First-principles data

Formula, Symmetry, System, Method, Remark, Result
GaAs, -, "point defect Au_Ga, 1×10^20 uncharged defects per cm³, each with 2 unpaired electrons", HSE06 (partly with r2SCAN force constants) + T-matrix and Boltzmann transport, "the same calculation in r2SCAN missed its lab check; leaves out scattering by the defect's spin or reorientation; rough, as its electronic state depends on the k-points", suppression of the phonon thermal conductivity at 300 K 63 %; excess thermal resistivity at 300 K 38 m K/kW
GaSb, -, "point defect N_Sb, charge q = 0, n_def = 1×10²⁰ cm⁻³", PBEsol (partly with r2SCAN force constants) + T-matrix and Boltzmann transport, the same calculation in r2SCAN missed its lab check; the host's gap nearly or wholly closes in this functional; sensitive to a small gap between the defect's levels, suppression of the phonon thermal conductivity at 300 K 37 %; excess thermal resistivity at 300 K 20 m K/kW
AlN, -, "point defect Co_Al, +2 charge state, 1 × 10²⁰ defects per cm³, excluding scattering by free carriers, isotropic average", PBEsol (partly with r2SCAN force constants) + T-matrix and Boltzmann transport, "the same calculation in r2SCAN missed its lab check on dopants that give free carriers; the defect's scattering is probably a little low; from a small supercell, whose images affect the defect strongly", suppression of the phonon thermal conductivity at 300 K 49 %; excess thermal resistivity at 300 K 3.1 m K/kW
α-Ga2O3, "R-3c, rhombohedral", "point defect F_i, -1 charge state, 1 × 10²⁰ defects per cm³, excluding scattering by free carriers, isotropic average", r2SCAN + T-matrix and Boltzmann transport, this method missed its lab check on dopants that give free carriers; the defect's scattering is probably a little low, suppression of the phonon thermal conductivity at 300 K 7.0 %; excess thermal resistivity at 300 K 4.6 m K/kW
4H-SiC, -, "point defect Ba_C, 4H structure, defect on C_h with net charge +2 and 2 unpaired electrons, carrier scattering not included, 1e20 defects per cm³, mean over crystal directions", r2SCAN + T-matrix and Boltzmann transport, this method missed its lab check on dopants that give free carriers; the defect's scattering is probably a little low; leaves out scattering by the defect's spin or reorientation, suppression of the phonon thermal conductivity at 300 K 70 %; excess thermal resistivity at 300 K 5.3 m K/kW
alpha-Al2O3, R-3c, "Se on O's site, charge +4, Se relaxed off the site, like an interstitial beside a vacancy, no free-carrier scattering, 1e20 defects/cm³, averaged over directions", PBEsol (partly with r2SCAN force constants) + T-matrix and Boltzmann transport, the same calculation in r2SCAN missed its lab check on dopants that give free carriers; the defect's scattering is probably a little low, suppression of the phonon thermal conductivity at 300 K 41 %; excess thermal resistivity at 300 K 19 m K/kW
zinc-blende BP, F-43m, "interstitial Ta, charge +1, no free-carrier scattering, 1e20 defects/cm³", r2SCAN + T-matrix and Boltzmann transport, this method missed its lab check on dopants that give free carriers, suppression of the phonon thermal conductivity at 300 K 84 %; excess thermal resistivity at 300 K 11 m K/kW
ZnO, -, "point defect Co_Zn, charge state 0, 3 unpaired spins, defect concentration 1e20 cm⁻³, isotropic average", PBEsol (partly with r2SCAN force constants) + T-matrix and Boltzmann transport, the same calculation in r2SCAN missed its lab check; leaves out scattering by the defect's spin or reorientation; the change in the bonds probably reaches beyond the atoms calculated; sensitive to a small gap between the defect's levels, suppression of the phonon thermal conductivity at 300 K 3.0 %; excess thermal resistivity at 300 K 0.67 m K/kW
cubic BAs, "F-43m, cubic", "point defect Ti_B, q = -1, spin moment 2 μB, Ti relaxed off-site into an interstitial-vacancy-like configuration, defect density 1e20 cm⁻³, without phonon-carrier scattering", r2SCAN + T-matrix and Boltzmann transport, this method missed its lab check on dopants that give free carriers; leaves out scattering by the defect's spin or reorientation, suppression of the phonon thermal conductivity at 300 K 94 %; excess thermal resistivity at 300 K 10 m K/kW
m-ZrO2, -, "V_O, neutral defects on four-coordinate oxygen sites, 1 × 10^20 per cm³, orientationally averaged", HSE06 (partly with r2SCAN force constants) + T-matrix and Boltzmann transport, the same calculation in r2SCAN missed its lab check; the host's anharmonic force constants fit less well than usual; a lower structure may have been missed; this charge state may not be the stable one, suppression of the phonon thermal conductivity at 300 K 4.1 %; excess thermal resistivity at 300 K 4.1 m K/kW
wurtzite GaN, P63mc, "Ce on Ga's site, charge +1, no free-carrier scattering, 1e20 defects/cm³, averaged over directions", r2SCAN + T-matrix and Boltzmann transport, this method missed its lab check on dopants that give free carriers; the defect's scattering is probably a little low, suppression of the phonon thermal conductivity at 300 K 63 %; excess thermal resistivity at 300 K 7.1 m K/kW
AlSb, -, "point defect H_Sb, zero net charge, vacancy-interstitial-type complex with hydrogen off-center, concentration 1x10^20 cm^-3", PBEsol (partly with r2SCAN force constants) + T-matrix and Boltzmann transport, "the same calculation in r2SCAN missed its lab check; rough, as an atom is too loosely held to be harmonic", suppression of the phonon thermal conductivity at 300 K 83 %; excess thermal resistivity at 300 K 120 m K/kW
beta-Si3N4, P63/m, "Zn on Si's site, neutral, 2 unpaired electrons, 1e20 defects/cm³, averaged over directions", HSE06 (partly with r2SCAN force constants) + T-matrix and Boltzmann transport, the same calculation in r2SCAN missed its lab check; leaves out scattering by the defect's spin or reorientation; may not be converged in the phonon mesh; this method makes the pure crystal's conductivity far too high; a defect's relative effect may be much too large; the force constants are rough, suppression of the phonon thermal conductivity at 300 K 68 %
monoclinic HfO2, "P2_1/c, monoclinic", "point defect Co_Hf, charge state -2, 3 unpaired electrons, free-carrier scattering neglected, defect concentration 1 × 10²⁰ cm⁻³, directionally averaged", r2SCAN + T-matrix and Boltzmann transport, this method missed its lab check on dopants that give free carriers; the defect's scattering is probably a little low; leaves out scattering by the defect's spin or reorientation; the host's anharmonic force constants fit less well than usual, suppression of the phonon thermal conductivity at 300 K 14 %; excess thermal resistivity at 300 K 12 m K/kW
rhombohedral ZnInGaO4, "R3m, rhombohedral", "point defect Pb_Ga, ordered cell, q = +1, no phonon-electron scattering, n_def = 1e20 cm⁻³, isotropic average", HSE06 (partly with r2SCAN force constants) + T-matrix and Boltzmann transport, "the same calculation in r2SCAN missed its lab check on dopants that give free carriers; the defect's scattering is probably a little low; the real, disordered material conducts heat much less well; probably a little high, from the phonon mesh", suppression of the phonon thermal conductivity at 300 K 24 %; excess thermal resistivity at 300 K 13 m K/kW
c-In2O3, -, "point defect Pt_In, S6-symmetric In site, q = +2, 1 unpaired electron(s), no free-carrier scattering, 1×10²⁰ cm⁻³", r2SCAN + T-matrix and Boltzmann transport, this method missed its lab check on dopants that give free carriers; the defect's scattering is probably a little low; leaves out scattering by the defect's spin or reorientation; sensitive to a small gap between the defect's levels, suppression of the phonon thermal conductivity at 300 K 8.5 %; excess thermal resistivity at 300 K 6.9 m K/kW
ZnSe, -, "V_Se, q = +2, n_def = 1 × 10²⁰ cm⁻³, no scattering by free carriers", r2SCAN + T-matrix and Boltzmann transport, this method missed its lab check on dopants that give free carriers; the defect's scattering is probably a little low; a lower structure may have been missed; this charge state may not be the stable one, suppression of the phonon thermal conductivity at 300 K 48 %; excess thermal resistivity at 300 K 52 m K/kW
Ge, -, "point defect Ni_Ge, charge q = 0, n_def = 1×10²⁰ cm⁻³", r2SCAN + T-matrix and Boltzmann transport, "this method missed its lab check; rough, as its electronic state depends on the k-points", suppression of the phonon thermal conductivity at 300 K 66 %; excess thermal resistivity at 300 K 32 m K/kW